* Na3VO4 (Pnma, no. 62): r2SCAN density 2.67 g/cc, energy above the lowest-energy combination of other phases 28 meV per atom, cohesion energy 4.72 eV per atom [measured: Na3VO4 (cubic): density 2.722 g/cm³]
* Dy2Co2Sn (Immm, no. 71): r2SCAN (remark: 4f moments left out) total magnetic moment per atom 0.31 μB per atom